Calculated properties

[r²SCAN+U] VFeMg₆O₈ (#65): CBM effective mass = 7.00 m0
[r²SCAN+rVV10] C₁₀H₉NO₃S (#2): CBM effective mass = 14.00 m0
[r²SCAN+U+rVV10] Mn₃Fr₂Cl₈ (#12): CBM effective mass = 0.46 m0
[r²SCAN+rVV10] NdKS₂ (#166): CBM effective mass = 0.56 m0
[r²SCAN] GaBiSr₂O₆ (#14): CBM effective mass = 0.59 m0
[r²SCAN+U] FeSe₂O₅ (#60): CBM effective mass = 1.90 m0
[r²SCAN+rVV10] SnTlRbBr₄ (#107): CBM effective mass = 0.27 m0
[r²SCAN] ZrLi₂K₂O₄ (#12): CBM effective mass = 1.20 m0